Calculated properties

* Al₅Ir₂La [Immm]: DFT-r2SCAN hyperbolic spectral bandwidth Δ(ħω) 0.00 eV, mean ε2 over 800–2500 nm (interband only, no Drude term) 32
* AgInMg₁₄ [P4/mmm]: DFT-r2SCAN hyperbolic spectral bandwidth Δ(ħω) 0.00 eV, mean ε2 over 800–2500 nm (interband only, no Drude term) 60
* CaPt₂SrZn₂ [P3̄m1]: DFT-r2SCAN hyperbolic spectral bandwidth Δ(ħω) 0.00 eV, mean ε2 over 800–2500 nm (interband only, no Drude term) 19
* IrMnNi₂ [P4/mmm]: DFT-r2SCAN hyperbolic spectral bandwidth Δ(ħω) 0.00 eV, mean ε2 over 800–2500 nm (interband only, no Drude term) 45
* Ag₅Al₅Ca₂ [Amm2]: DFT-r2SCAN hyperbolic spectral bandwidth Δ(ħω) 0.00 eV, mean ε2 over 800–2500 nm (interband only, no Drude term) 39
* Pt₂YZn₉ [I4₁/amd]: DFT-r2SCAN hyperbolic spectral bandwidth Δ(ħω) 0.00 eV, mean ε2 over 800–2500 nm (interband only, no Drude term) 54
* Ag₃SnSr₂ [Pmc2₁]: DFT-r2SCAN hyperbolic spectral bandwidth Δ(ħω) 0.00 eV, mean ε2 over 800–2500 nm (interband only, no Drude term) 28
* MnTe₂Ti₆ [P6̄2m]: DFT-r2SCAN hyperbolic spectral bandwidth Δ(ħω) 0.00 eV, mean ε2 over 800–2500 nm (interband only, no Drude term) 41
* Pt₂YZn₅ [Immm]: DFT-r2SCAN hyperbolic spectral bandwidth Δ(ħω) 0.00 eV, mean ε2 over 800–2500 nm (interband only, no Drude term) 51
* Sn4Bi [R-3m]: r2SCAN+rVV10 hyperbolic spectral bandwidth Δ(ħω) 0.00 eV, mean ε2 over 800–2500 nm (interband only, no Drude term) 54
* Pd₄Y₃ [R3̄]: DFT-r2SCAN hyperbolic spectral bandwidth Δ(ħω) 0.00 eV, mean ε2 over 800–2500 nm (interband only, no Drude term) 42
* C₃N₃S₂Ti₈ [P3̄m1]: DFT-r2SCAN hyperbolic spectral bandwidth Δ(ħω) 0.00 eV, mean ε2 over 800–2500 nm (interband only, no Drude term) 46
* Ga₃PtSr [Cmcm]: DFT-r2SCAN hyperbolic spectral bandwidth Δ(ħω) 0.00 eV, mean ε2 over 800–2500 nm (interband only, no Drude term) 41
* HfRuSc₄ [P4/mmm]: DFT-r2SCAN hyperbolic spectral bandwidth Δ(ħω) 0.00 eV, mean ε2 over 800–2500 nm (interband only, no Drude term) 41
* CuNi₃Zn₄ [I4/mmm]: DFT-r2SCAN hyperbolic spectral bandwidth Δ(ħω) 0.00 eV, mean ε2 over 800–2500 nm (interband only, no Drude term) 23
* Au₃InSn [Pmmn]: DFT-r2SCAN hyperbolic spectral bandwidth Δ(ħω) 0.00 eV, mean ε2 over 800–2500 nm (interband only, no Drude term) 60
* Au₂BaGaSn [P4/nmm]: DFT-r2SCAN hyperbolic spectral bandwidth Δ(ħω) 0.00 eV, mean ε2 over 800–2500 nm (interband only, no Drude term) 29
* Cu₂Pt₈Sb [C2/m]: DFT-r2SCAN hyperbolic spectral bandwidth Δ(ħω) 0.00 eV, mean ε2 over 800–2500 nm (interband only, no Drude term) 68
* Sc6IrAg5 [Cmmm]: DFT-r2SCAN hyperbolic spectral bandwidth Δ(ħω) 0.00 eV, mean ε2 over 800–2500 nm (interband only, no Drude term) 19
* Mo₄Nb₃Ti₂ [P3̄m1]: DFT-r2SCAN hyperbolic spectral bandwidth Δ(ħω) 0.00 eV, mean ε2 over 800–2500 nm (interband only, no Drude term) 54
* Ca₂CuZn [P4/mmm]: DFT-r2SCAN hyperbolic spectral bandwidth Δ(ħω) 0.00 eV, mean ε2 over 800–2500 nm (interband only, no Drude term) 11
* Pt₅Y₃ [Cmmm]: DFT-r2SCAN hyperbolic spectral bandwidth Δ(ħω) 0.00 eV, mean ε2 over 800–2500 nm (interband only, no Drude term) 38
* Ag₅BiCa₆ [Immm]: DFT-r2SCAN hyperbolic spectral bandwidth Δ(ħω) 0.00 eV, mean ε2 over 800–2500 nm (interband only, no Drude term) 27
* BaNi5Ga3 [Cmcm]: DFT-r2SCAN hyperbolic spectral bandwidth Δ(ħω) 0.00 eV, mean ε2 over 800–2500 nm (interband only, no Drude term) 47